Compound & Space group & System & Functional & Remark & Result \\
\hline
Ti3Ru2Cu & P4/mmm & (101) surface, 8.7 Å film & vdW-DF3-opt2 & - & density of states within about 0.2 eV of the Fermi level 0.993 states/eV per atom \\
Cd4FeOSe4 & I-4 & (100) surface, 4.5 Å film & HSE06 & - & largest spin moment on one atom 3.863 μB \\
ZrSn3S8 & P3m1 & In_Sn (site 1 of 3), on 1 of 9 sublattice sites & r²SCAN+D3(BJ) & - & lattice constant a 3.666 Å; lattice constant c 23.62 Å; mean distance from the doped site to its 6 nearest neighbours 2.614 Å; change in volume per atom -0.504 % \\
Rb2Hg4ScAlTe8 & P222 & - & MACE-MPA-0 (machine-learned potential) & - & formation energy -0.57 eV/atom \\
Zr8NO2(10-10) surface & P-3m1 & 5.8 Å thick film & PBEsol & - & work function 3.19 eV \\
ordered Sn0.5Ge0.5O2 & Pmmm & Bi_Ge (site 1 of 2), on 1 of 8 sublattice sites & r2SCAN & - & lattice constant a 3.085 Å; lattice constant b 6.578 Å; lattice constant c 6.566 Å; mean distance from the doped site to its 6 nearest neighbours 2.175 Å; change in volume per atom 3.173 % \\
Sc6In2O(111) surface & Fm-3m & 20.5 Å thick film & LDA & - & work function 4.04 eV \\
Mo4Ni3 & Cmmm & Mn_Mo (15-fold site), on 1 of 16 sublattice sites & PBEsol & doubtful: the cells may be in different spin or electronic states, so their differences needn't come from the stated change & density of states within about 0.4 eV of the Fermi level 1.107 states/eV per atom \\
LiSc2RuO6 & P21/c & - & HSEsol & not the ground state & calculated widest gap near the Fermi level 1.913 eV; calculated gap between filled and empty levels 1.913 eV; largest spin moment on one atom 1.790 μB \\
Zr3TiVN5 & Imm2 & (010) surface, 6.7 Å film & PBEsol & not the ground state & work function 2.66 eV \\
rocksalt GaTe(001) surface & Fm-3m & 11.6 Å thick film & HSE06 & - & density of states within about 0.2 eV of the Fermi level 0.301 states/eV per atom \\
Ca2Ni3AlSi4 & P-4m2 & - & OFR2 & - & density of states within about 0.4 eV of the Fermi level 0.427 states/eV per atom \\